When nitrogen on the silicon site near the Si₃N₄/silicon(001) interface (9.0 Å into the Si from interface 2) is calculated with TASK (remark: one site in one model; the same calculation in HSE06 missed its lab check), the transition level above valence band of Si (0/-1) is 0.74 eV.
When As on Si's site near the interface of SiO2 on Si(001) (model 3) (1.6 Å into the amorphous SiO2 from interface 2, at a site bonded to 4 O) is calculated with HSE06 (remark: one site in one model; this method missed its lab check), the transition level above valence band of Si (0/-1) is 0.94 eV, the transition level below conduction band of Si (0/-1) is 0.19 eV, the transition level above valence band of amorphous SiO2 (0/-1) is 4.98 eV and the transition level below conduction band of amorphous SiO2 (0/-1) is 2.49 eV.
We ran HISS on a Si dangling bond (backed by two Si and one O) with added O near the interface of HfO2/SiO2 on Si(001) (0.6 Å into the Si from interface 1, the upper (001) face of Si against SiO2) (remark: one site in one model; one charge is only metastable; a lower structure may be missing; the passivant also bonds to other atoms; the defect moves or rebonds away from this site; the same calculation in HSE06 missed its lab check) and found that its transition level above valence band of Si (+1/0) is 2.29 eV.
We ran HISS on an O vacancy near the interface of ZrO2/SiO2 on Si(001) (2.7 Å into the amorphous SiO2 from interface 3, the second interface of SiO2 with ZrO2, at a site bonded to 1 Si + 1 Zr) (remark: one site in one model; the same calculation in HSE06 missed its lab check) and found that its transition level above valence band of Si (+1/0) is 0.66 eV.
When V_O near the interfaces of a Hf₀.₅Zr₀.₅O₂/SiO₂ bilayer on Si(001) (3.6 Å into the amorphous Hf0.5Zr0.5O2 from interface 2, the first interface of SiO2 with Hf0.5Zr0.5O2, at a site bonded to 1 Hf + 3 Zr) is calculated with r²SCAN (remark: one site in one model; one charge is only metastable; the glass itself may hold the carrier; the defect moves or rebonds away from this site; a nearby site is lower; a lower state of another sort isn't counted; not converged with the cell's size; a lower structure may be missing; the same calculation in HSE06 missed its lab check), the transition level above valence band of Si (+2/+1) is 1.25 eV.
We ran HSE06 on interstitial H near the Al₂O₃/Si(001) interface (1.0 Å into the amorphous Al2O3 from interface 2, the lower (001) face of Si against Al2O3, bonded to 1 O at charge +1, bonded to 1 Si at charge -1) (remark: one site in one model; one charge is only metastable; its rebonding leaves an atom further out short of a bond; this method missed its lab check) and found that its transition level above valence band of Si (+1/0) is 2.19 eV, its transition level below conduction band of Si (+1/0) is -1.06 eV, its transition level above valence band of amorphous Al2O3 (+1/0) is 5.53 eV and its transition level below conduction band of amorphous Al2O3 (+1/0) is -0.10 eV.
When an O vacancy with added 2 H near the interface of Si4O5N2 on Si(001) (4.7 Å into the amorphous Si4O5N2 from interface 1) is calculated with HISS (remark: one site in one model; one charge is only metastable; the passivant doesn't stay bonded at the defect; the defect moves or rebonds away from this site; its rebonding leaves an atom further out short of a bond; its depth differs with its charge; the same calculation in HSE06 missed its lab check), the transition level above valence band of Si (+4/0) is -1.17 eV.
We ran TASK on a Si dangling-bond site (backing atoms Si, Si, O) with incorporated sulfur in the vicinity of the interface of HfO₂ with (001)-oriented Si (0.5 Å into the Si from interface 1, the upper (001) face of Si against HfO2) (remark: one site in one model; a lower structure may be missing; the passivant also bonds to other atoms; the defect moves or rebonds away from this site; the same calculation in HSE06 missed its lab check) and found that its transition level above valence band of Si (+1/-1) is 0.05 eV.
When Fe on Si's site near the interface of pseudomorphic Si0.75Ge0.25 on Si(001) (2.1 Å into the Si0.75Ge0.25 from interface 1, at a site bonded to 4 Si) is calculated with HSE06 (remark: one site in one model), the transition level above valence band of Si (-1/-2) is 1.14 eV and the transition level below conduction band of Si (-1/-2) is -0.01 eV.
We ran HSE06 on the H-decorated N vacancy close to the interface of Si₂N₂O on Si(001) (0.2 Å into the Si from interface 1) (remark: one site in one model; one charge is only metastable; the passivant doesn't stay bonded at the defect; the defect moves or rebonds away from this site; includes a wider rearrangement of the stack; its depth differs with its charge; this method missed its lab check) and found that its transition level above valence band of Si (+2/0) is -0.19 eV.